Compound & System & Functional & Remark & Pressure derivative of the (+1/0) level position above the valence-band maximum [meV/GPa] & Pressure coefficient of EC − ε(+1/0) [meV/GPa] \\
\hline
rhombohedral perovskite AlLaO3 & N–Si complex (N_{O}–Si_{Al}), in its lowest form at each charge & DD-r2SCAN & rough, as the host's stress is far from linear; not checked against measurements & -4 & -5 \\